Calculated properties

gaseous Ru(CO)2(PH3), name: dicarbonyl(phosphine)ruthenium | G0W0@ωB97X-D3(BJ)//ωB97X-D3(BJ) (remark: not checked against measurements) | IE of occupied level 13, numbered from the top with degenerate levels merged 17.9 eV | IE of occupied level 14, numbered from the top with degenerate levels merged 18.4 eV | IE of occupied level 15, numbered from the top with degenerate levels merged 21.9 eV | IE of occupied level 16, numbered from the top with degenerate levels merged 33.4 eV | IE of occupied level 17, numbered from the top with degenerate levels merged 34.1 eV
gaseous HfF4(NMe3), name: tetrafluoro(trimethylamine)hafnium | G0W0@ωB97X-D3(BJ)//ωB97X-D3(BJ) (remark: not checked against measurements) | IE of occupied level 13, numbered from the top with degenerate levels merged 17.7 eV | IE of occupied level 14, numbered from the top with degenerate levels merged 21.0 eV | IE of occupied level 15, numbered from the top with degenerate levels merged 24.1 eV | IE of occupied level 16, numbered from the top with degenerate levels merged 30.0 eV | IE of occupied level 17, numbered from the top with degenerate levels merged 35.2 eV | IE of occupied level 18, numbered from the top with degenerate levels merged 35.9 eV
gaseous CoCl(tmeda), name: chloro(tetramethylethylenediamine)cobalt | G0W0@ωB97X-D3(BJ)//ωB97X-D3(BJ) (remark: not checked against measurements) | IE of occupied level 13, numbered from the top with degenerate levels merged 9.9 eV | IE of occupied level 14, numbered from the top with degenerate levels merged 10.0 eV | IE of occupied level 15, numbered from the top with degenerate levels merged 10.0 eV | IE of occupied level 16, numbered from the top with degenerate levels merged 10.5 eV | IE of occupied level 17, numbered from the top with degenerate levels merged 11.1 eV | IE of occupied level 18, numbered from the top with degenerate levels merged 11.3 eV
gaseous Pt(MeCp)HMe2, name: hydridodimethyl(methylcyclopentadienyl)platinum | G0W0@ωB97X-D3(BJ)//ωB97X-D3(BJ) (remark: not checked against measurements) | IE of occupied level 13, numbered from the top with degenerate levels merged 14.6 eV | IE of occupied level 14, numbered from the top with degenerate levels merged 14.9 eV | IE of occupied level 15, numbered from the top with degenerate levels merged 17.1 eV | IE of occupied level 16, numbered from the top with degenerate levels merged 17.9 eV | IE of occupied level 17, numbered from the top with degenerate levels merged 18.3 eV | IE of occupied level 18, numbered from the top with degenerate levels merged 21.1 eV
gaseous BCl2(NEtMe), name: dichloro(ethylmethylamino)borane | G0W0@ωB97X-D3(BJ)//ωB97X-D3(BJ) | IE of occupied level 13, numbered from the top with degenerate levels merged 16.5 eV | IE of occupied level 14, numbered from the top with degenerate levels merged 17.7 eV
gaseous V(OiPr)3, name: triisopropoxovanadium | G0W0@ωB97X-D3(BJ)//ωB97X-D3(BJ) (remark: not checked against measurements) | IE of occupied level 13, numbered from the top with degenerate levels merged 13.8 eV | IE of occupied level 14, numbered from the top with degenerate levels merged 14.7 eV | IE of occupied level 15, numbered from the top with degenerate levels merged 15.2 eV | IE of occupied level 16, numbered from the top with degenerate levels merged 15.6 eV | IE of occupied level 17, numbered from the top with degenerate levels merged 16.0 eV | IE of occupied level 18, numbered from the top with degenerate levels merged 16.4 eV
gaseous Zr(vinyl)Cl3, name: trichloro(vinyl)zirconium | G0W0@ωB97X-D3(BJ)//ωB97X-D3(BJ) (remark: not checked against measurements) | IE of occupied level 13, numbered from the top with degenerate levels merged 25.0 eV | IE of occupied level 14, numbered from the top with degenerate levels merged 38.3 eV
gaseous W(CO)5(PMe3), name: pentacarbonyl(trimethylphosphine)tungsten | G0W0@ωB97X-D3(BJ)//ωB97X-D3(BJ) (remark: not checked against measurements) | IE of occupied level 13, numbered from the top with degenerate levels merged 15.3 eV | IE of occupied level 14, numbered from the top with degenerate levels merged 15.5 eV | IE of occupied level 15, numbered from the top with degenerate levels merged 15.8 eV | IE of occupied level 16, numbered from the top with degenerate levels merged 16.2 eV | IE of occupied level 17, numbered from the top with degenerate levels merged 18.2 eV | IE of occupied level 18, numbered from the top with degenerate levels merged 18.4 eV
gaseous WI5, name: tungsten pentaiodide | G0W0@ωB97X-D3(BJ)//ωB97X-D3(BJ) (remark: not checked against measurements) | IE of occupied level 13, numbered from the top with degenerate levels merged 12.2 eV | IE of occupied level 14, numbered from the top with degenerate levels merged 12.3 eV | IE of occupied level 15, numbered from the top with degenerate levels merged 13.1 eV | IE of occupied level 16, numbered from the top with degenerate levels merged 20.7 eV | IE of occupied level 17, numbered from the top with degenerate levels merged 21.5 eV | IE of occupied level 18, numbered from the top with degenerate levels merged 22.1 eV
gaseous TaF4(OSiMe3), name: tetrafluoro(trimethylsiloxo)tantalum | G0W0@ωB97X-D3(BJ)//ωB97X-D3(BJ) (remark: not checked against measurements) | IE of occupied level 13, numbered from the top with degenerate levels merged 15.7 eV | IE of occupied level 14, numbered from the top with degenerate levels merged 16.3 eV | IE of occupied level 15, numbered from the top with degenerate levels merged 16.6 eV | IE of occupied level 16, numbered from the top with degenerate levels merged 16.8 eV | IE of occupied level 17, numbered from the top with degenerate levels merged 17.2 eV | IE of occupied level 18, numbered from the top with degenerate levels merged 17.9 eV
gaseous Ge(OH)(Me-amd), name: (N,N'-dimethylacetamidinato)(hydroxo)germanium | G0W0@ωB97X-D3(BJ)//ωB97X-D3(BJ) | IE of occupied level 13, numbered from the top with degenerate levels merged 16.1 eV | IE of occupied level 14, numbered from the top with degenerate levels merged 16.1 eV | IE of occupied level 15, numbered from the top with degenerate levels merged 16.6 eV | IE of occupied level 16, numbered from the top with degenerate levels merged 17.0 eV | IE of occupied level 17, numbered from the top with degenerate levels merged 18.1 eV
gaseous Ir(PF3)3, name: tris(trifluorophosphine)iridium | G0W0@ωB97X-D3(BJ)//ωB97X-D3(BJ) (remark: not checked against measurements) | IE of occupied level 13, numbered from the top with degenerate levels merged 16.5 eV | IE of occupied level 14, numbered from the top with degenerate levels merged 17.6 eV | IE of occupied level 15, numbered from the top with degenerate levels merged 18.8 eV | IE of occupied level 16, numbered from the top with degenerate levels merged 19.5 eV | IE of occupied level 17, numbered from the top with degenerate levels merged 19.6 eV | IE of occupied level 18, numbered from the top with degenerate levels merged 22.8 eV
gaseous SiH3(CH2Ph), name: (benzyl)silane | G0W0@ωB97X-D3(BJ)//ωB97X-D3(BJ) | IE of occupied level 13, numbered from the top with degenerate levels merged 19.2 eV | IE of occupied level 14, numbered from the top with degenerate levels merged 19.7 eV
gaseous ScCl3(PMe3), name: trichloro(trimethylphosphine)scandium | G0W0@ωB97X-D3(BJ)//ωB97X-D3(BJ) (remark: not checked against measurements) | IE of occupied level 13, numbered from the top with degenerate levels merged 23.6 eV | IE of occupied level 14, numbered from the top with degenerate levels merged 25.3 eV | IE of occupied level 15, numbered from the top with degenerate levels merged 39.2 eV
gaseous Mo(CO)4(PH3), name: tetracarbonyl(phosphine)molybdenum | G0W0@ωB97X-D3(BJ)//ωB97X-D3(BJ) (remark: not checked against measurements) | IE of occupied level 13, numbered from the top with degenerate levels merged 18.4 eV | IE of occupied level 14, numbered from the top with degenerate levels merged 18.7 eV | IE of occupied level 15, numbered from the top with degenerate levels merged 21.8 eV | IE of occupied level 16, numbered from the top with degenerate levels merged 33.6 eV | IE of occupied level 17, numbered from the top with degenerate levels merged 34.3 eV
gaseous SiCl4(NHMe2), name: tetrachloro(dimethylamine)silicon | G0W0@ωB97X-D3(BJ)//ωB97X-D3(BJ) | IE of occupied level 13, numbered from the top with degenerate levels merged 16.7 eV | IE of occupied level 14, numbered from the top with degenerate levels merged 17.9 eV | IE of occupied level 15, numbered from the top with degenerate levels merged 18.4 eV
gaseous B(iPr)3, name: triisopropylborane | G0W0@ωB97X-D3(BJ)//ωB97X-D3(BJ) | IE of occupied level 13, numbered from the top with degenerate levels merged 19.7 eV
gaseous MoO2Me, name: methyldioxomolybdenum | G0W0@ωB97X-D3(BJ)//ωB97X-D3(BJ) (remark: not checked against measurements) | IE of occupied level 13, numbered from the top with degenerate levels merged 28.0 eV
gaseous NiOI, name: iodooxonickel | G0W0@ωB97X-D3(BJ)//ωB97X-D3(BJ) (remark: not checked against measurements) | IE of occupied level 13, numbered from the top with degenerate levels merged 14.1 eV | IE of occupied level 14, numbered from the top with degenerate levels merged 15.6 eV | IE of occupied level 15, numbered from the top with degenerate levels merged 15.9 eV | IE of occupied level 16, numbered from the top with degenerate levels merged 16.3 eV | IE of occupied level 17, numbered from the top with degenerate levels merged 21.0 eV | IE of occupied level 18, numbered from the top with degenerate levels merged 21.1 eV
gaseous Ru(OAc)3, name: tris(acetato)ruthenium | G0W0@ωB97X-D3(BJ)//ωB97X-D3(BJ) (remark: not checked against measurements) | IE of occupied level 13, numbered from the top with degenerate levels merged 14.6 eV | IE of occupied level 14, numbered from the top with degenerate levels merged 15.9 eV | IE of occupied level 15, numbered from the top with degenerate levels merged 16.1 eV | IE of occupied level 16, numbered from the top with degenerate levels merged 16.4 eV | IE of occupied level 17, numbered from the top with degenerate levels merged 16.4 eV | IE of occupied level 18, numbered from the top with degenerate levels merged 16.9 eV
gaseous Ir(allyl), name: (allyl)iridium | G0W0@ωB97X-D3(BJ)//ωB97X-D3(BJ) (remark: not checked against measurements) | IE of occupied level 13, numbered from the top with degenerate levels merged 25.0 eV
gaseous V(SiMe3)Cl3, name: trichloro(trimethylsilyl)vanadium | G0W0@ωB97X-D3(BJ)//ωB97X-D3(BJ) (remark: not checked against measurements) | IE of occupied level 13, numbered from the top with degenerate levels merged 14.2 eV | IE of occupied level 14, numbered from the top with degenerate levels merged 14.8 eV | IE of occupied level 15, numbered from the top with degenerate levels merged 15.0 eV | IE of occupied level 16, numbered from the top with degenerate levels merged 16.0 eV | IE of occupied level 17, numbered from the top with degenerate levels merged 22.4 eV | IE of occupied level 18, numbered from the top with degenerate levels merged 23.3 eV
gaseous SiCl2(NMe2)2, name: dichlorobis(dimethylamino)silane | G0W0@ωB97X-D3(BJ)//ωB97X-D3(BJ) | IE of occupied level 13, numbered from the top with degenerate levels merged 16.5 eV | IE of occupied level 14, numbered from the top with degenerate levels merged 17.6 eV
gaseous Ru(dmae)2, name: bis(2-dimethylaminoethoxo)ruthenium | G0W0@ωB97X-D3(BJ)//ωB97X-D3(BJ) (remark: not checked against measurements; a ground state's spin is unsure) | IE of occupied level 13, numbered from the top with degenerate levels merged 10.2 eV | IE of occupied level 14, numbered from the top with degenerate levels merged 10.3 eV | IE of occupied level 15, numbered from the top with degenerate levels merged 11.2 eV | IE of occupied level 16, numbered from the top with degenerate levels merged 12.5 eV | IE of occupied level 17, numbered from the top with degenerate levels merged 12.6 eV | IE of occupied level 18, numbered from the top with degenerate levels merged 12.8 eV
gaseous Ta(NtBu)(NEtMe)3, name: (tert-butylimido)tris(ethylmethylamido)tantalum (TBTEMT) | G0W0@ωB97X-D3(BJ)//ωB97X-D3(BJ) (remark: not checked against measurements) | IE of occupied level 13, numbered from the top with degenerate levels merged 13.5 eV | IE of occupied level 14, numbered from the top with degenerate levels merged 13.7 eV | IE of occupied level 15, numbered from the top with degenerate levels merged 13.8 eV | IE of occupied level 16, numbered from the top with degenerate levels merged 14.0 eV | IE of occupied level 17, numbered from the top with degenerate levels merged 14.2 eV | IE of occupied level 18, numbered from the top with degenerate levels merged 14.7 eV
gaseous MnCp(CO)2(NCMe), name: (acetonitrile)dicarbonyl(cyclopentadienyl)manganese | G0W0@ωB97X-D3(BJ)//ωB97X-D3(BJ) (remark: not checked against measurements) | IE of occupied level 13, numbered from the top with degenerate levels merged 14.6 eV | IE of occupied level 14, numbered from the top with degenerate levels merged 15.7 eV | IE of occupied level 15, numbered from the top with degenerate levels merged 16.5 eV | IE of occupied level 16, numbered from the top with degenerate levels merged 17.3 eV | IE of occupied level 17, numbered from the top with degenerate levels merged 17.4 eV | IE of occupied level 18, numbered from the top with degenerate levels merged 17.7 eV
gaseous Mo(iPrCp)2H, name: hydridobis(isopropylcyclopentadienyl)molybdenum | G0W0@ωB97X-D3(BJ)//ωB97X-D3(BJ) (remark: not checked against measurements) | IE of occupied level 13, numbered from the top with degenerate levels merged 12.9 eV | IE of occupied level 14, numbered from the top with degenerate levels merged 13.1 eV | IE of occupied level 15, numbered from the top with degenerate levels merged 13.4 eV | IE of occupied level 16, numbered from the top with degenerate levels merged 13.7 eV | IE of occupied level 17, numbered from the top with degenerate levels merged 13.9 eV | IE of occupied level 18, numbered from the top with degenerate levels merged 14.6 eV
gaseous TiCpF2, name: (cyclopentadienyl)difluorotitanium | G0W0@ωB97X-D3(BJ)//ωB97X-D3(BJ) (remark: not checked against measurements) | IE of occupied level 13, numbered from the top with degenerate levels merged 18.2 eV | IE of occupied level 14, numbered from the top with degenerate levels merged 18.7 eV | IE of occupied level 15, numbered from the top with degenerate levels merged 23.2 eV | IE of occupied level 16, numbered from the top with degenerate levels merged 27.7 eV | IE of occupied level 17, numbered from the top with degenerate levels merged 34.7 eV
gaseous Ir(O2CH), name: (formato)iridium | G0W0@ωB97X-D3(BJ)//ωB97X-D3(BJ) (remark: not checked against measurements; a ground state's spin is unsure) | IE of occupied level 13, numbered from the top with degenerate levels merged 16.3 eV | IE of occupied level 14, numbered from the top with degenerate levels merged 17.1 eV | IE of occupied level 15, numbered from the top with degenerate levels merged 20.3 eV | IE of occupied level 16, numbered from the top with degenerate levels merged 30.6 eV | IE of occupied level 17, numbered from the top with degenerate levels merged 33.6 eV
gaseous NiCl(NH2), name: amidochloronickel | G0W0@ωB97X-D3(BJ)//ωB97X-D3(BJ) (remark: not checked against measurements) | IE of occupied level 13, numbered from the top with degenerate levels merged 13.0 eV | IE of occupied level 14, numbered from the top with degenerate levels merged 13.5 eV | IE of occupied level 15, numbered from the top with degenerate levels merged 14.2 eV | IE of occupied level 16, numbered from the top with degenerate levels merged 14.9 eV | IE of occupied level 17, numbered from the top with degenerate levels merged 15.8 eV | IE of occupied level 18, numbered from the top with degenerate levels merged 16.9 eV
gaseous iPrCpH, name: 1-isopropylcyclopentadiene | G0W0@ωB97X-D3(BJ)//ωB97X-D3(BJ) | IE of occupied level 13, numbered from the top with degenerate levels merged 17.3 eV | IE of occupied level 14, numbered from the top with degenerate levels merged 18.0 eV | IE of occupied level 15, numbered from the top with degenerate levels merged 19.7 eV
gaseous MoOCl(NEt2), name: chloro(diethylamido)oxomolybdenum | G0W0@ωB97X-D3(BJ)//ωB97X-D3(BJ) (remark: not checked against measurements; a ground state's spin is unsure) | IE of occupied level 13, numbered from the top with degenerate levels merged 12.8 eV | IE of occupied level 14, numbered from the top with degenerate levels merged 12.9 eV | IE of occupied level 15, numbered from the top with degenerate levels merged 13.3 eV | IE of occupied level 16, numbered from the top with degenerate levels merged 13.4 eV | IE of occupied level 17, numbered from the top with degenerate levels merged 13.4 eV | IE of occupied level 18, numbered from the top with degenerate levels merged 13.6 eV